DFT results

gaseous RhClI2
functional: PW6B95-D3(BJ)//ωB97X-D3(BJ)
remark: a ground state's spin is unsure
E(triplet) − E(singlet): 6.0 kJ mol⁻¹

a-InGaZnO (In:Ga:Zn = 1:4:1), O atom (bonded to 1 Ga and 2 Zn; 2.65 Å from the defect) at interstitial H (charge -1; as H on metal; nearest metals Zn at 1.7 Å, Zn at 1.7 Å, Ga at 2.6 Å, Ga at 3.1 Å and In at 3.3 Å)
functional: r²SCAN
remark: not checked against measurements; a learned potential made the glass; usually not the lowest form at this charge; without the cell's charged background, about 0.2 eV higher per unit of positive charge; with the core hole its sign may differ
O 1s binding energy shift without final-state effects, relative to the O average in the defect-free film: -0.69 eV
initial-state O 1s core-level binding energy shift relative to the same atom in the defect-free structure: -0.24 eV

non-crystalline Ga-Zn oxide of metal composition Ga:Zn = 1:5, O atom (bonded to 1 Ga and 3 Zn; 3.80 Å from the defect) at an O vacancy (charge 0; the missing O was bonded to 1 Ga and 3 Zn; nearest metals Ga at 1.6 Å, Zn at 1.7 Å, Zn at 2.6 Å, Zn at 2.8 Å and Ga at 3.2 Å)
functional: LAK on r2SCAN geometries
remark: such values missed their lab check; a learned potential made the glass
oxygen-17 quadrupolar coupling C_Q: -2.75 MHz

clean monoclinic HfO2(-111) surface, surface Hf atom (bonded to 6 O, and to I of the adsorbate; 1.3 Å below the adsorbate-free surface's top heavy atom) beside reacted HI (split into I (on Hf) and H (on O)), coverage 0.76 per nm²
functional: r2SCAN+rVV10
remark: other products may be lower
min. Hf-O bond distance: 2.05 Å
Hf-O bond length (max): 2.21 Å
distance from surface Hf to the bonded I atom of the adsorbate: 2.96 Å

beta-Si3N4, oxygen-vacancy pair (O_N–V_N), on the N site with 3 Si neighbours at a mean 1.73 Å and the N site with 3 Si neighbours at a mean 1.74 Å, net spin 0 μB at charge 0 and 1 μB at charge -1, in a metastable form at charge 0
functional: r²SCAN
remark: such values missed their lab check
ΔE_rel at q = 0, initial geometry q = -1: 0.93 eV
Huang–Rhys factor in charge state 0, starting from the geometry of charge state -1: 25
effective vibrational quantum ħΩ at charge 0 along the generalized coordinate Q between charge states 0 and -1: 30 meV
ΔE_rel at q = -1, initial geometry q = 0: 1.23 eV
Huang–Rhys factor in charge state -1, starting from the geometry of charge state 0: 32
effective vibrational quantum ħΩ at charge -1 along the generalized coordinate Q between charge states 0 and -1: 34 meV

interstitial Na near the interface of SiO2 on Si(001) (model 2), 0.3 Å into the amorphous SiO2 from interface 1, bonded to 5 O at charge +1
functional: r²SCAN
remark: one site in one model; shallow levels aren't counted
stable charge state throughout the Si band gap: 1 e

Si (Fd-3m) with Mn on 0.781% of the Si sites (3.9×10²⁰ cm⁻³), periodic array of neutral dopants, at the undoped r2SCAN lattice, no spin-orbit coupling
functional: LAK on r2SCAN geometries
remark: not checked against measurements; the valence band edge is ill-defined
calculated mean energy of the majority-spin in-gap impurity band above the valence band maximum: 0.50 eV
calculated energy of the in-gap impurity band bottom in the majority-spin channel with respect to the valence band edge: 0.16 eV
calculated in-gap IB maximum, E_max − Ev (majority spin): 0.76 eV
occupancy of the majority-spin in-gap impurity band: 33 %
Mn character of the majority-spin in-gap impurity band: 31 %
weight on the first coordination shell of Mn of the majority-spin impurity band (IB) within the bandgap: 28 %

Al/Ni-terminated NiAl(110) with F at the transition state for inward diffusion, the most weakly bound atom of an adsorbed layer of 5.7 F atoms/nm² (4 per cell), with the others left on the surface, between its most stable site up to 2.15 Å deep and that 2.15 to 4.3 Å deep
functional: rev-vdW-DF2
remark: the saddle leads to a state with a displaced host atom
partial charge on F from Bader analysis: -0.95 e

O diffusion along the Σ11 (332)[1-10] symmetric tilt grain boundary in bcc Mo
functional: RPBE
remark: the same calculation in r2SCAN missed its lab check
interstitial O migration energy along [1-10]: 1.80 eV
interstitial O migration energy along [11-3]: 1.19 eV

GaAs (No. 216), interstitial Ni atom at the As-type core of the Frank partial of vacancy character, Burgers vector 1/3⟨111⟩, line along ⟨110⟩, fault plane (111), lowest core structure found, one defect per 16.0 Å of line
functional: r²SCAN
remark: not checked against measurements; includes the potential of a charged line, which depends on the cell
+2/+1 charge-state transition energy at the dislocation core, referenced to the bulk valence band edge: 0.25 eV
+1/0 charge-state transition energy at the dislocation core, referenced to the bulk valence band edge: 0.52 eV
0/-2 charge-state transition energy at the dislocation core, referenced to the bulk valence band edge: 0.77 eV

hfac⁺ (rearranged) + TaCl4 + 2 e⁻ dissociative-ionization channel of e⁻ + TaCl4(hfac) in the gas phase, hfac: hexafluoroacetylacetonato
functional: r2SCAN-D4//ωB97X-D3(BJ)
remark: not checked against measurements
thermochemical threshold Eth(0 K): 14.37 eV

a-InGaZnO (In:Ga:Zn = 3:2:1), Ga atom (bonded to 5 O; 3.38 Å from the defect) at an O vacancy (charge +2; the missing O was bonded to 3 In and 1 Zn; nearest metals In at 2.3 Å, In at 2.3 Å, Zn at 2.5 Å, In at 2.5 Å and Ga at 3.4 Å)
functional: r²SCAN
remark: such values missed their lab check; a learned potential made the glass; includes a lasting rearrangement of the glass
C_Q(⁷¹Ga): -12.9 MHz
quadrupolar asymmetry parameter ηQ: 0.80